DFT results

compound; theory; remark; result; measured
I-42m Cu2HgGeS4 (001) on top of F-43m AlAs (100); r²SCAN+rVV10 with HSE06 band edges; -; "valence-band edge of Cu2HgGeS4 above that of AlAs -0.84 eV; conduction-band edge of Cu2HgGeS4 above that of AlAs -1.74 eV"; -
P63/mmc CuS(0001) on Pnma Cr3C2(001); r²SCAN+rVV10; -; "work of separation per unit area 3.72 J m-2; shortest interatomic distance across the interface 2.19 Å; contact potential difference -0.91 eV"; -
Y0.5Bi0.5Sc0.5In0.5O3/KNbO3 on Y0.5Bi0.5Sc0.5In0.5O3(001); a dielectric-dependent hybrid with spin–orbit coupling; -; "valence-band edge of Y0.5Bi0.5Sc0.5In0.5O3 above that of KNbO3 0.520 eV; theoretical band gap of Y0.5Bi0.5Sc0.5In0.5O3 4.330 eV; theoretical band gap of KNbO3 2.846 eV"; -
TaSi2–Si (100) interface, with segregated Bi; r²SCAN with HSE06 band edges; this method failed its lab check; "barrier height ΦBn 0.49 eV; barrier height ΦBp 0.63 eV"; -
Sr5Si3 on Ge(001); r2SCAN; -; interface energy per unit area -0.42 J m-2; -
AuCu3 on GaP(001); r2SCAN; -; interface energy per unit area 0.96 J m-2; -
HfRu–InAlP2 (001) interface; r2SCAN; -; interface energy per unit area 0.80 J m-2; -
Ag–InP (110) interface; r²SCAN with HSE06 band edges; "this method failed a lab check: a barrier's change between two contacts on one III–V crystal; this method failed a lab check: a barrier's change between two nitrides or other such compounds on Si or Ge"; "barrier height ΦBn 0.51 eV; barrier height ΦBp 0.83 eV"; Ag on InP: Schottky barrier for electrons 0.54 eV (single crystal, (110) face, n-type, clean UHV-cleaved surface, I-V), Schottky barrier for holes 0.74 eV ((111) face, 300 K, p-type, chemically etched surface, photoresponse)